intermetallic ZrVMn (Amm2, no. 38); r2SCAN; Zr-4d N(E_F) per eV per Zr atom 0.92; V-3d N(E_F) per eV per V atom 0.86; Mn-3d N(E_F) per eV per Mn atom 0.65
V2RhC (R3m); r2SCAN; V-3d N(E_F) per eV per V atom 0.82; Rh-4d N(E_F) per eV per Rh atom 0.60; C-2p N(E_F) per eV per C atom 0.082
intermetallic LaTi₂Al₂₀ (Fd3̄m, no. 227); r2SCAN; La-5d N(E_F) per eV per La atom 0.32; La-4f N(E_F) per eV per La atom 0.22; Ti-3d N(E_F) per eV per Ti atom 0.54; Al-3p N(E_F) per eV per Al atom 0.19
Ti₄C₂Se (Cmcm, no. 63); r2SCAN; Ti-3d N(E_F) per eV per Ti atom 0.92; C-2p N(E_F) per eV per C atom 0.075; Se-4p N(E_F) per eV per Se atom 0.096